FeTi5Sn2O16 (Pmmm)
functional: r2SCAN+U
density: 5.03 g/cm³
energy above competing phases: 60 meV/atom

Ca5CdWO6F6 (111) surface (P1)
functional: r2SCAN
surface energy: 0.6 J/m2

Y3SiC (Cmcm)
functional: r2SCAN
largest atomic moment: 0.14 μB
magnetisation: 0.13 T
size of the spin polarisation at Fermi level: 57 %

HgCd4ZnTe2Se4 (P1)
functional: r2SCAN+rVV10
density: 6.07 g/cm³
cohesive energy: 2.55 eV/atom

CsCa23Zr3TaO32 (Fmm2)
functional: r2SCAN0
net moment: 0.0 μB/atom

CuAl (Pm-3m), neutral Cu vacancy (V(Cu)), Cu-rich
functional: r2SCAN
defect formation energy: 0.1 eV

Lu6Ni3Zn2 (I4/mmm)
functional: r2SCAN
largest atomic moment: 0.08 μB
magnetisation: 0.02 T
size of the spin polarisation at Fermi level: 1 %
lead of parallel spins over the best other order: 5 meV per magnetic atom

dysprosium oxide (R-3m)
functional: r2SCAN
mean surface energy of the equilibrium shape: 0.60 J/m²
share of the equilibrium shape on its main form of face: 62 %
flatness of the equilibrium shape: 3.11
elongation of the equilibrium shape: 1
sphericity of the equilibrium shape: 0.73
formation energy of a 5 nm particle: -3.625 eV per atom

vanadyl arsenate (P2_1/c)
functional: r2SCAN+rVV10
bulk modulus: 37 GPa

barium iodide (Fm-3m)
functional: HSE06
energy of formation: -2.0 eV/atom
measured: BaI2 (PbCl2 type, Pnma): formation enthalpy -605 kJ/mol

GeMo31O47N (P1)
functional: r2SCAN+U
density: 6.59 g/cm³
energy above competing phases: 36 meV/atom

TbGa3 (10-10) surface (P6_3/mmc)
functional: r2SCAN
surface energy: 1.0 J/m2

Na3Li12MgTiV15O48 (P1), no spin
functional: r2SCAN
density: 3.00 g/cm³
cohesive energy: 5.48 eV/atom

Mn3Ir (0001) surface (P6_3/mmc)
functional: r2SCAN
work function: 4.6 eV

GdBi22Cu8ScO48 (C2)
functional: r2SCAN+U
remark: the magnetic order is undecided
net moment: 0.1 μB/atom

Ba16Hf8S35 (C2)
functional: r2SCAN+rVV10
volume: 27 Å³/atom